{"compound": "TiTaNbC3", "space_group": "#107", "system": "V_Ti^{0}, 30-atom cell, from the pure elements", "method": "PBEsol", "defect formation enthalpy ΔHf [eV]": 6.30}
{"compound": "PbO", "space_group": "Pmn21", "system": "sheet, 1 layer", "method": "HSE06@PBE", "theoretical band-gap energy [eV]": 3.25, "experiment": "bulk PbO (phase not stated): band gap 2.8 eV"}
{"compound": "alpha-GeTe(11-20) surface", "space_group": "#160", "system": "16.6 Å film", "method": "LDA", "EA [eV]": 4.33, "experiment": "GeTe (R3m): electron affinity 4.2 eV (2e+20 carriers per cm³, from Al-Al2O3-GeTe junction, tunnelling)"}
{"compound": "ordered TiSi0.5Ge0.5", "space_group": "#47", "system": "Ti_Si^{0}, under -1.2% of biaxial strain in the (100) plane (on the ordered crystal's own axes), 32-atom cell", "method": "r2SCAN", "electronic DOS in a window of about ±0.4 eV centered on the Fermi energy [states/eV per atom]": 0.672}